First-principles data

AcAg2Ge2 in I4/mmm was studied in DFT-r2SCAN, where its interband ε2 (0.5 eV) equals 9.9, its interband ε2 (0.75 eV) equals 31, its interband ε2 (1 eV) equals 34, its interband ε2 (1.25 eV) equals 21, its interband ε2 (1.5 eV) equals 17 and its interband ε2 (2 eV) equals 12. Within DFT-r2SCAN, CoSn4 in Fdd2, no. 43 is found to have an interband ε2 (0.5 eV) of 77, an interband ε2 (0.75 eV) of 52, an interband ε2 (1 eV) of 46, an interband ε2 (1.25 eV) of 43, an interband ε2 (1.5 eV) of 38 and an interband ε2 (2 eV) of 38. Within DFT-r2SCAN, Ru4Ir5 in I4/mmm is found to have an interband ε2 (0.5 eV) of 129, an interband ε2 (0.75 eV) of 62, an interband ε2 (1 eV) of 58, an interband ε2 (1.25 eV) of 48, an interband ε2 (1.5 eV) of 46 and an interband ε2 (2 eV) of 41. Within DFT-r2SCAN, LaRh2Cu4 in I4/mmm, no. 139 is found to have an interband ε2 (0.5 eV) of 78, an interband ε2 (0.75 eV) of 66, an interband ε2 (1 eV) of 51, an interband ε2 (1.25 eV) of 36, an interband ε2 (1.5 eV) of 26 and an interband ε2 (2 eV) of 19. NbVNiIr in Pmmm, no. 47 was studied in DFT-r2SCAN, where its interband ε2 (3 eV) equals 23 and its interband ε2 (5 eV) equals 11. Within DFT-r2SCAN, LaPd2Al9 in I4_1/amd, no. 141 is found to have an interband ε2 (3 eV) of 17 and an interband ε2 (5 eV) of 6.8. Within DFT-r2SCAN, Mg3TaRh4 in R-3m is found to have an interband ε2 (3 eV) of 14 and an interband ε2 (5 eV) of 10. Within DFT-r2SCAN, Y2Rh4Pt2B in I4/mmm, no. 139 is found to have an interband ε2 (0.5 eV) of 49, an interband ε2 (0.75 eV) of 32, an interband ε2 (1 eV) of 28, an interband ε2 (1.25 eV) of 20, an interband ε2 (1.5 eV) of 15 and an interband ε2 (2 eV) of 23. NiRhSn4 in P4/mmm, no. 123 was studied in DFT-r2SCAN, where its interband ε2 (3 eV) equals 13 and its interband ε2 (5 eV) equals 12. Sc2InSb in I-4m2, no. 119 was studied in DFT-r2SCAN, where its interband ε2 (3 eV) equals 18 and its interband ε2 (5 eV) equals 8.4. LiCrAl6 in P4/mmm, no. 123 was studied in DFT-r2SCAN, where its interband ε2 (0.5 eV) equals 43, its interband ε2 (0.75 eV) equals 56, its interband ε2 (1 eV) equals 48, its interband ε2 (1.25 eV) equals 58, its interband ε2 (1.5 eV) equals 52 and its interband ε2 (2 eV) equals 42. Within DFT-r2SCAN, TbPdSn in Pnma is found to have an interband ε2 (3 eV) of 10 and an interband ε2 (5 eV) of 8.4. Ti2NbNi in P4/mmm, no. 123 was studied in DFT-r2SCAN, where its interband ε2 (3 eV) equals 21 and its interband ε2 (5 eV) equals 11. Y8NiSe3S4 in R-3m, no. 166 was studied in DFT-r2SCAN, where its interband ε2 (0.5 eV) equals 46, its interband ε2 (0.75 eV) equals 43, its interband ε2 (1 eV) equals 27, its interband ε2 (1.25 eV) equals 14, its interband ε2 (1.5 eV) equals 8.3 and its interband ε2 (2 eV) equals 5.3. Within DFT-r2SCAN, Ag5SbS6 in C2/m is found to have an interband ε2 (3 eV) of 4.5 and an interband ε2 (5 eV) of 11. Cs4AgAu3 in Pmm2 was studied in DFT-r2SCAN, where its interband ε2 (3 eV) equals 4.5 and its interband ε2 (5 eV) equals 3.7. Zr4AuGe in P4/mcc, no. 124 was studied in DFT-r2SCAN, where its interband ε2 (0.5 eV) equals 76, its interband ε2 (0.75 eV) equals 56, its interband ε2 (1 eV) equals 40, its interband ε2 (1.25 eV) equals 26, its interband ε2 (1.5 eV) equals 22 and its interband ε2 (2 eV) equals 21. CaAg5Ga7 in Imm2, no. 44 was studied in DFT-r2SCAN, where its interband ε2 (3 eV) equals 13 and its interband ε2 (5 eV) equals 3.8. Within DFT-r2SCAN, NbRh4Zn3 in P4/mmm, no. 123 is found to have an interband ε2 (3 eV) of 24 and an interband ε2 (5 eV) of 8.8. Within r2SCAN+rVV10, SrCaRhZn in R3m is found to have an interband ε2 (0.5 eV) of 40, an interband ε2 (0.75 eV) of 30, an interband ε2 (1 eV) of 17, an interband ε2 (1.25 eV) of 13, an interband ε2 (1.5 eV) of 14 and an interband ε2 (2 eV) of 10. Zr3Au5 in P4/mmm, no. 123 was studied in DFT-r2SCAN, where its interband ε2 (3 eV) equals 12 and its interband ε2 (5 eV) equals 12. Ta2NiS6 in C2/m, no. 12 was studied in r2SCAN+rVV10, where its interband ε2 (0.5 eV) equals 6.1, its interband ε2 (0.75 eV) equals 8.8, its interband ε2 (1 eV) equals 3.5, its interband ε2 (1.25 eV) equals 3.8, its interband ε2 (1.5 eV) equals 4.4 and its interband ε2 (2 eV) equals 6.0. Ti6Mo5Ni in Cmmm, no. 65 was studied in DFT-r2SCAN, where its interband ε2 (0.5 eV) equals 163, its interband ε2 (0.75 eV) equals 80, its interband ε2 (1 eV) equals 55, its interband ε2 (1.25 eV) equals 38, its interband ε2 (1.5 eV) equals 25 and its interband ε2 (2 eV) equals 17. MgPt2P in Pnma, no. 62 was studied in DFT-r2SCAN, where its interband ε2 (3 eV) equals 14 and its interband ε2 (5 eV) equals 8.3. Ba2CaMg in P4mm, no. 99 was studied in DFT-r2SCAN, where its interband ε2 (0.5 eV) equals 57, its interband ε2 (0.75 eV) equals 41, its interband ε2 (1 eV) equals 25, its interband ε2 (1.25 eV) equals 20, its interband ε2 (1.5 eV) equals 16 and its interband ε2 (2 eV) equals 7.9. Ti2Pd4Au3 in C2/m, no. 12 was studied in DFT-r2SCAN, where its interband ε2 (0.5 eV) equals 51, its interband ε2 (0.75 eV) equals 29, its interband ε2 (1 eV) equals 26, its interband ε2 (1.25 eV) equals 33, its interband ε2 (1.5 eV) equals 35 and its interband ε2 (2 eV) equals 26. Within DFT-r2SCAN, Mg5GaAl2 in Cmcm, no. 63 is found to have an interband ε2 (3 eV) of 4.9 and an interband ε2 (5 eV) of 1.0. Within DFT-r2SCAN, Ti2Ir3In in P4/mmm is found to have an interband ε2 (0.5 eV) of 54, an interband ε2 (0.75 eV) of 40, an interband ε2 (1 eV) of 24, an interband ε2 (1.25 eV) of 25, an interband ε2 (1.5 eV) of 25 and an interband ε2 (2 eV) of 23. FeCo2Ir in P4/mmm, no. 123 was studied in DFT-r2SCAN, where its interband ε2 (3 eV) equals 16 and its interband ε2 (5 eV) equals 6.4. Mg3Rh3Bi in R-3m was studied in DFT-r2SCAN, where its interband ε2 (3 eV) equals 7.2 and its interband ε2 (5 eV) equals 7.5. Within r2SCAN+rVV10, NaSnSb in P63mc is found to have an interband ε2 (3 eV) of 21 and an interband ε2 (5 eV) of 9.1. Pd3Bi in Pmma, no. 51 was studied in DFT-r2SCAN, where its interband ε2 (3 eV) equals 12 and its interband ε2 (5 eV) equals 7.1.